Q: What does PET-MAD-S 1.6 (machine-learned potential) give for orthorhombic ordered InTe0.75S0.25 in Fmm2 (remark: doubtful: the cell and its end members may not have kept one structure)?
A: The ΔH_mix relative to InTe (I4/mcm) and InS (I4/mcm) is 17.14 meV per atom.

Task: estimate the r²SCAN result for In2TeS in Ima2 (remark: doubtful: the cell and its end members may not have kept one structure).
Answer: ΔH_mix relative to InTe (I4/mcm) and InS (I4/mcm) 24.99 meV per atom